{"formula": "tetragonal Y₄NiAl₃", "sg": "P4/mmm", "xc": "r2SCAN", "orbital-resolved DOS at EF for Y 4d (eV⁻¹ per Y atom)": 0.37, "orbital-resolved DOS at EF for Ni 3d (eV⁻¹ per Ni atom)": 0.39, "orbital-resolved DOS at EF for Al 3p (eV⁻¹ per Al atom)": 0.18}
{"formula": "monoclinic Ca₅Ag₁₂Zn₂", "sg": "C2/m", "xc": "r2SCAN", "orbital-resolved DOS at EF for Ca 3d (eV⁻¹ per Ca atom)": 0.44, "orbital-resolved DOS at EF for Ag 4d (eV⁻¹ per Ag atom)": 0.034, "orbital-resolved DOS at EF for Zn 3d (eV⁻¹ per Zn atom)": 0.005}
{"formula": "hexagonal YMgCu", "sg": "P6̄2m", "xc": "r2SCAN", "orbital-resolved DOS at EF for Y 4d (eV⁻¹ per Y atom)": 1.31, "orbital-resolved DOS at EF for Cu 3d (eV⁻¹ per Cu atom)": 0.085}
{"formula": "tetragonal Sc₂MoNi₉", "sg": "P4/mmm", "xc": "r2SCAN", "orbital-resolved DOS at EF for Sc 3d (eV⁻¹ per Sc atom)": 0.030, "orbital-resolved DOS at EF for Mo 4d (eV⁻¹ per Mo atom)": 1.48, "orbital-resolved DOS at EF for Ni 3d (eV⁻¹ per Ni atom)": 0.23}
{"formula": "orthorhombic EuYPd₂", "sg": "Amm2", "xc": "r2SCAN", "orbital-resolved DOS at EF for Eu 5d (eV⁻¹ per Eu atom)": 0.55, "orbital-resolved DOS at EF for Eu 4f (eV⁻¹ per Eu atom)": 0.70, "orbital-resolved DOS at EF for Y 4d (eV⁻¹ per Y atom)": 0.73, "orbital-resolved DOS at EF for Pd 4d (eV⁻¹ per Pd atom)": 0.10}
{"formula": "rhombohedral HfAg₂Zn₉", "sg": "R3̄m", "xc": "r2SCAN", "orbital-resolved DOS at EF for Hf 5d (eV⁻¹ per Hf atom)": 1.60, "orbital-resolved DOS at EF for Ag 4d (eV⁻¹ per Ag atom)": 0.035, "orbital-resolved DOS at EF for Zn 3d (eV⁻¹ per Zn atom)": 0.009}
{"formula": "hexagonal Y₃RhSn₃Ge₂", "sg": "P6̄2m", "xc": "r2SCAN", "orbital-resolved DOS at EF for Y 4d (eV⁻¹ per Y atom)": 0.79, "orbital-resolved DOS at EF for Rh 4d (eV⁻¹ per Rh atom)": 0.88, "orbital-resolved DOS at EF for Sn 5s (eV⁻¹ per Sn atom)": 0.14, "orbital-resolved DOS at EF for Sn 5p (eV⁻¹ per Sn atom)": 0.31, "orbital-resolved DOS at EF for Ge 4s (eV⁻¹ per Ge atom)": 0.076, "orbital-resolved DOS at EF for Ge 4p (eV⁻¹ per Ge atom)": 0.40}
{"formula": "trigonal NbV₃C₂As₂", "sg": "P3m1", "xc": "r2SCAN", "orbital-resolved DOS at EF for Nb 4d (eV⁻¹ per Nb atom)": 0.62, "orbital-resolved DOS at EF for V 3d (eV⁻¹ per V atom)": 0.96, "orbital-resolved DOS at EF for C 2p (eV⁻¹ per C atom)": 0.071, "orbital-resolved DOS at EF for As 4s (eV⁻¹ per As atom)": 0.017, "orbital-resolved DOS at EF for As 4p (eV⁻¹ per As atom)": 0.15}
{"formula": "tetragonal Sr₂Ni₃GaGe₄", "sg": "P4̄m2", "xc": "r2SCAN", "orbital-resolved DOS at EF for Sr 4d (eV⁻¹ per Sr atom)": 0.30, "orbital-resolved DOS at EF for Ni 3d (eV⁻¹ per Ni atom)": 0.53, "orbital-resolved DOS at EF for Ga 4s (eV⁻¹ per Ga atom)": 0.039, "orbital-resolved DOS at EF for Ga 4p (eV⁻¹ per Ga atom)": 0.14, "orbital-resolved DOS at EF for Ge 4s (eV⁻¹ per Ge atom)": 0.042, "orbital-resolved DOS at EF for Ge 4p (eV⁻¹ per Ge atom)": 0.35}
{"formula": "orthorhombic Zr₆Sb₂As", "sg": "Amm2", "xc": "r2SCAN", "orbital-resolved DOS at EF for Zr 4d (eV⁻¹ per Zr atom)": 1.20, "orbital-resolved DOS at EF for Sb 5s (eV⁻¹ per Sb atom)": 0.011, "orbital-resolved DOS at EF for Sb 5p (eV⁻¹ per Sb atom)": 0.12, "orbital-resolved DOS at EF for As 4s (eV⁻¹ per As atom)": 0.010, "orbital-resolved DOS at EF for As 4p (eV⁻¹ per As atom)": 0.14}
{"formula": "orthorhombic Ba₃RhZn₂", "sg": "Pnma", "xc": "r2SCAN", "orbital-resolved DOS at EF for Ba 5d (eV⁻¹ per Ba atom)": 0.91, "orbital-resolved DOS at EF for Rh 4d (eV⁻¹ per Rh atom)": 0.44, "orbital-resolved DOS at EF for Zn 3d (eV⁻¹ per Zn atom)": 0.008}
{"formula": "Co2Ta9Se6", "sg": "P-62m", "xc": "r2SCAN", "orbital-resolved DOS at EF for Co 3d (eV⁻¹ per Co atom)": 0.69, "orbital-resolved DOS at EF for Ta 5d (eV⁻¹ per Ta atom)": 0.55, "orbital-resolved DOS at EF for Se 4p (eV⁻¹ per Se atom)": 0.070}
{"formula": "orthorhombic SmCo₂In", "sg": "Pmma", "xc": "r2SCAN", "orbital-resolved DOS at EF for Sm 5d (eV⁻¹ per Sm atom)": 0.69, "orbital-resolved DOS at EF for Co 3d (eV⁻¹ per Co atom)": 0.66, "orbital-resolved DOS at EF for In 5s (eV⁻¹ per In atom)": 0.023, "orbital-resolved DOS at EF for In 5p (eV⁻¹ per In atom)": 0.30}
{"formula": "NiPtGa", "sg": "P63/mmc", "xc": "r2SCAN", "orbital-resolved DOS at EF for Ni 3d (eV⁻¹ per Ni atom)": 0.44, "orbital-resolved DOS at EF for Pt 5d (eV⁻¹ per Pt atom)": 0.21, "orbital-resolved DOS at EF for Ga 4s (eV⁻¹ per Ga atom)": 0.028, "orbital-resolved DOS at EF for Ga 4p (eV⁻¹ per Ga atom)": 0.16}
{"formula": "tetragonal Co₄Pd₃", "sg": "I4/mmm", "xc": "r2SCAN", "orbital-resolved DOS at EF for Co 3d (eV⁻¹ per Co atom)": 0.81, "orbital-resolved DOS at EF for Pd 4d (eV⁻¹ per Pd atom)": 0.45}
{"formula": "orthorhombic Hf₃NbC₄", "sg": "Cmmm", "xc": "r2SCAN", "orbital-resolved DOS at EF for Hf 5d (eV⁻¹ per Hf atom)": 0.16, "orbital-resolved DOS at EF for Nb 4d (eV⁻¹ per Nb atom)": 0.38, "orbital-resolved DOS at EF for C 2p (eV⁻¹ per C atom)": 0.15}
{"formula": "tetragonal ZrZn₂Ge", "sg": "I4/mmm", "xc": "r2SCAN", "orbital-resolved DOS at EF for Zr 4d (eV⁻¹ per Zr atom)": 0.82, "orbital-resolved DOS at EF for Zn 3d (eV⁻¹ per Zn atom)": 0.008, "orbital-resolved DOS at EF for Ge 4s (eV⁻¹ per Ge atom)": 0.016, "orbital-resolved DOS at EF for Ge 4p (eV⁻¹ per Ge atom)": 0.12}
{"formula": "orthorhombic Y₃CuAu₂Cd₂In", "sg": "Amm2", "xc": "r2SCAN", "orbital-resolved DOS at EF for Y 4d (eV⁻¹ per Y atom)": 1.10, "orbital-resolved DOS at EF for Cu 3d (eV⁻¹ per Cu atom)": 0.073, "orbital-resolved DOS at EF for Au 5d (eV⁻¹ per Au atom)": 0.069, "orbital-resolved DOS at EF for Cd 4d (eV⁻¹ per Cd atom)": 0.013, "orbital-resolved DOS at EF for In 5s (eV⁻¹ per In atom)": 0.052, "orbital-resolved DOS at EF for In 5p (eV⁻¹ per In atom)": 0.57}
{"formula": "Co2Rh3Pt3", "sg": "Pmmm", "xc": "r2SCAN", "orbital-resolved DOS at EF for Co 3d (eV⁻¹ per Co atom)": 0.78, "orbital-resolved DOS at EF for Rh 4d (eV⁻¹ per Rh atom)": 0.95, "orbital-resolved DOS at EF for Pt 5d (eV⁻¹ per Pt atom)": 0.58}
{"formula": "orthorhombic Y₃Ni", "sg": "Pnma", "xc": "r2SCAN", "orbital-resolved DOS at EF for Y 4d (eV⁻¹ per Y atom)": 0.95, "orbital-resolved DOS at EF for Ni 3d (eV⁻¹ per Ni atom)": 0.26}
{"formula": "orthorhombic ordered Zr₀.₅Ti₂.₅Nb", "sg": "Fmm2", "xc": "r2SCAN", "orbital-resolved DOS at EF for Zr 4d (eV⁻¹ per Zr atom)": 0.69, "orbital-resolved DOS at EF for Ti 3d (eV⁻¹ per Ti atom)": 0.86, "orbital-resolved DOS at EF for Nb 4d (eV⁻¹ per Nb atom)": 0.75}
{"formula": "orthorhombic SrCuPu₂N₄", "sg": "Cmcm", "xc": "r2SCAN", "orbital-resolved DOS at EF for Sr 4d (eV⁻¹ per Sr atom)": 0.064, "orbital-resolved DOS at EF for Cu 3d (eV⁻¹ per Cu atom)": 0.18, "orbital-resolved DOS at EF for Pu 6d (eV⁻¹ per Pu atom)": 0.059, "orbital-resolved DOS at EF for Pu 5f (eV⁻¹ per Pu atom)": 1.35, "orbital-resolved DOS at EF for N 2p (eV⁻¹ per N atom)": 0.15}
{"formula": "monoclinic CaEu₂Al₂Ge₄", "sg": "C2/m", "xc": "r2SCAN", "orbital-resolved DOS at EF for Ca 3d (eV⁻¹ per Ca atom)": 0.031, "orbital-resolved DOS at EF for Eu 5d (eV⁻¹ per Eu atom)": 0.072, "orbital-resolved DOS at EF for Eu 4f (eV⁻¹ per Eu atom)": 0.45, "orbital-resolved DOS at EF for Al 3p (eV⁻¹ per Al atom)": 0.012, "orbital-resolved DOS at EF for Ge 4s (eV⁻¹ per Ge atom)": 0.003, "orbital-resolved DOS at EF for Ge 4p (eV⁻¹ per Ge atom)": 0.056}
{"formula": "hexagonal Ta₂V₃Ge", "sg": "P6₃/mmc", "xc": "r2SCAN", "orbital-resolved DOS at EF for Ta 5d (eV⁻¹ per Ta atom)": 0.89, "orbital-resolved DOS at EF for V 3d (eV⁻¹ per V atom)": 1.32, "orbital-resolved DOS at EF for Ge 4s (eV⁻¹ per Ge atom)": 0.056, "orbital-resolved DOS at EF for Ge 4p (eV⁻¹ per Ge atom)": 0.27}
{"formula": "Sc2CoPdC", "sg": "P4/mmm", "xc": "r2SCAN", "orbital-resolved DOS at EF for Sc 3d (eV⁻¹ per Sc atom)": 0.46, "orbital-resolved DOS at EF for Co 3d (eV⁻¹ per Co atom)": 0.78, "orbital-resolved DOS at EF for Pd 4d (eV⁻¹ per Pd atom)": 0.27, "orbital-resolved DOS at EF for C 2p (eV⁻¹ per C atom)": 0.16}
{"formula": "tetragonal Ni₉SiSb₂", "sg": "P4/mmm", "xc": "r2SCAN", "orbital-resolved DOS at EF for Ni 3d (eV⁻¹ per Ni atom)": 0.67, "orbital-resolved DOS at EF for Si 3p (eV⁻¹ per Si atom)": 0.25, "orbital-resolved DOS at EF for Sb 5s (eV⁻¹ per Sb atom)": 0.018, "orbital-resolved DOS at EF for Sb 5p (eV⁻¹ per Sb atom)": 0.51}
{"formula": "orthorhombic Pd₈AgBi₂", "sg": "Immm", "xc": "r2SCAN", "orbital-resolved DOS at EF for Pd 4d (eV⁻¹ per Pd atom)": 0.32, "orbital-resolved DOS at EF for Ag 4d (eV⁻¹ per Ag atom)": 0.088, "orbital-resolved DOS at EF for Bi 6s (eV⁻¹ per Bi atom)": 0.096, "orbital-resolved DOS at EF for Bi 6p (eV⁻¹ per Bi atom)": 0.44}
{"formula": "Ti4PS5", "sg": "C2/m", "xc": "r2SCAN", "orbital-resolved DOS at EF for Ti 3d (eV⁻¹ per Ti atom)": 1.07, "orbital-resolved DOS at EF for P 3p (eV⁻¹ per P atom)": 0.062, "orbital-resolved DOS at EF for S 3p (eV⁻¹ per S atom)": 0.15}
{"formula": "hexagonal Sc₃NiRu₂In₃", "sg": "P6̄2m", "xc": "r2SCAN", "orbital-resolved DOS at EF for Sc 3d (eV⁻¹ per Sc atom)": 0.83, "orbital-resolved DOS at EF for Ni 3d (eV⁻¹ per Ni atom)": 0.53, "orbital-resolved DOS at EF for Ru 4d (eV⁻¹ per Ru atom)": 0.83, "orbital-resolved DOS at EF for In 5s (eV⁻¹ per In atom)": 0.046, "orbital-resolved DOS at EF for In 5p (eV⁻¹ per In atom)": 0.64}
{"formula": "orthorhombic ScCoIn₂", "sg": "Cmcm", "xc": "r2SCAN", "orbital-resolved DOS at EF for Sc 3d (eV⁻¹ per Sc atom)": 0.49, "orbital-resolved DOS at EF for Co 3d (eV⁻¹ per Co atom)": 0.35, "orbital-resolved DOS at EF for In 5s (eV⁻¹ per In atom)": 0.026, "orbital-resolved DOS at EF for In 5p (eV⁻¹ per In atom)": 0.18}
{"formula": "monoclinic Ca₃Ni₂Ge₄", "sg": "C2/m", "xc": "r2SCAN", "orbital-resolved DOS at EF for Ca 3d (eV⁻¹ per Ca atom)": 0.26, "orbital-resolved DOS at EF for Ni 3d (eV⁻¹ per Ni atom)": 0.50, "orbital-resolved DOS at EF for Ge 4s (eV⁻¹ per Ge atom)": 0.023, "orbital-resolved DOS at EF for Ge 4p (eV⁻¹ per Ge atom)": 0.35}
{"formula": "tetragonal MnFeAl", "sg": "P4/nmm", "xc": "r2SCAN", "orbital-resolved DOS at EF for Mn 3d (eV⁻¹ per Mn atom)": 0.54, "orbital-resolved DOS at EF for Fe 3d (eV⁻¹ per Fe atom)": 0.52, "orbital-resolved DOS at EF for Al 3p (eV⁻¹ per Al atom)": 0.23}